First-principles data

LDA gives a (10-10) film of MgLaCu2 (about 8 Å thick, with Au for the outermost Cu) a DOS within ~0.2 eV of E_F of 0.643 states/eV per atom.
r2SCAN+D3(BJ)-ATM predicts that the (110) face of orthorhombic Sc3GaO [Cmcm] (9.5 Å slab) has a DOS within ~0.2 eV of E_F of 0.842 states/eV per atom.
BEEF-vdW predicts that Ti6CSb2 [Fm-3m] has a DOS within ~0.2 eV of E_F of 0.983 states/eV per atom.
LDA predicts that a (010) film of MoPt5 (thickness ~12 Å, Au replacing the outermost Pt atoms) has a DOS within ~0.2 eV of E_F of 0.716 states/eV per atom.